Crystal & Space group & Case & Method & Remark & Result \\
\hline
a single Cu adatom on one layer of pseudomorphic Rh on Ir(111) & - & - & PBEsol & not checked against measurements; the added element's arrangement is assumed & hopping barrier along the easiest diffusion direction 0.130 eV \\
the gas-phase dissociative ionization e⁻ + Al(iPr) → Al⁺ + iPr + 2 e⁻ & - & - & PBE0-D3(BJ)//ωB97X-D3(BJ) & not checked against measurements & thermodynamic energy threshold E$_{thr}$ at 0 K 8.50 eV \\
the aqueous equilibrium [SnCl2(H2O)2] + Cl⁻ ⇌ [SnCl3]⁻ + 2 H2O & - & - & ωB97M-V/SMD//B3LYP-D4 with no outer waters & this method missed its lab check; the method's mean absolute error on like measurements is 8.1 log units & log₁₀ K$_{bind}$ (25 °C) 9.2; Δ$_{r}$G⦵(25 °C) -52.3 kJ/mol \\
thermal ALD of Rh on Rh(211) from Rh(CH2CHCH2)3, then N2H4 & - & doses: 10 Pa for 2 s then 100 Pa for 10 s, with 5 s purges & a mean-field microkinetic model on rev-vdW-DF2 (worse than guessing on published processes) & this model missed its lab check; every site acts as a step edge in the model; the precursor already loosens a ligand as it lands; the model has no sink for the precursor's carbon, so any that stays limits growth; no growth of Rh, with solid C favoured; that may be false, as this functional puts deposition too far uphill & net Rh gain per ALD cycle at a substrate temperature of 100 °C 0.021 atoms/nm² \\
wurtzite AlN alloyed with Y at 16.7% of the cation sites & - & Al$_{40}$Y$_{8}$N$_{48}$ SQS (one configuration), (0001) film strained biaxially by -1%, homogeneous +P to -P or reverse switching through the layered hexagonal structure & PBEsol & not checked against measurements & polarization switching barrier 422.8 meV per formula unit; energy difference between the reversed and initial states at fixed dopant positions 5.5 meV per formula unit \\
underdense amorphous InGaZnO$_{4}$ of density 5.24 g/cm³ & - & O atom (bonded to 2 In and 1 Ga; 2.81 Å from the defect) at interstitial H (charge -1; as H on metal; nearest metals In at 1.8 Å, Zn at 2.7 Å, Zn at 2.7 Å, Ga at 2.9 Å and Ga at 3.3 Å) & r2SCAN & such values missed their lab check; a learned potential made the glass; usually not the lowest form at this charge & ¹⁷O C_Q 5.55 MHz; η (EFG) 0.88 \\
monoclinic HfO$_{2}$ & #14 & hafnium-site tantalum, charge 0, spin 1/2, about C1 symmetry, nucleus: O with 1 Ta at 2.01 Å and 2 Hf at 2.07 to 2.13 Å, 2.01 Å from the atom with the most spin & r²SCAN on HSE06 geometries & - & ¹⁷O NQCC -1.36 MHz; atomic spin population (Voronoi partitioning) 0.030 electrons \\
interstitial C near the interfaces of SiO$_{2}$ on 4H-SiC(0001) and (000-1) & - & 0.9 Å from the C-face 4H-SiC (000$\bar{1}$) interface (interface 2) into the amorphous SiO$_{2}$, (2 O + 1 Si) bonded at q = +1, (2 O + 2 Si) bonded at q = -2 & HSE06 & one site in one model; includes a wider rearrangement of the stack; the defect moves or rebonds away from this site; its depth differs with its charge; this method missed its lab check & effective U for charge state 0 3.71 eV \\